First-principles data

CaMg2Au2Ga2 (R-3m)
functional: r2SCAN meta-GGA
enthalpy of formation: -0.6 eV atom⁻¹

Ba8PdPt4 (Cm)
functional: r2SCAN meta-GGA
resistivity–mean free path product along the worst axis: 69.8 ×10⁻¹⁶ Ω m²

C12H16ClCuN4O5 (P-1, no. 2)
functional: r2SCAN+rVV10
E above hull: 446 meV per atom
cohesive energy of the solid: 4.45 eV atom⁻¹
calculated density: 1.73 g cm⁻³

Li3Fe2O6 (C2/m)
functional: r2SCAN+U
enthalpy of formation: -1.6 eV atom⁻¹